DFT results

With EAM (force field), we obtain for L10 AgAu (space group P4/mmm, No. 123) (+2% [100] uniaxial strain, lateral dimensions fixed) a strain energy of 4.000 meV atom⁻¹ and a uniaxial stress σ (positive in tension) of 3.643 GPa. Calculations on ordered RuGe0.25Si0.75 (space group R3, No. 146) ((11-20) biaxial strain, ε = +3.6%) with optB88-vdW yield a strain energy of 36.32 meV atom⁻¹ and a mean in-plane stress σ∥ (positive = tensile) of 11.01 GPa. Calculations on Mg2HfGeO6 (space group R3, No. 146) ((0001) biaxial strain, ε = +2.25%) with PBE (remark: doubtful) yield a strain energy of 12.26 meV atom⁻¹. With GFN1-xTB (tight binding), we obtain for wurtzite GaN (space group P63mc) (+2% uniaxial strain along [1-100]) a strain energy of 2.348 meV atom⁻¹ and a uniaxial stress σ (positive in tension) of 2.905 GPa.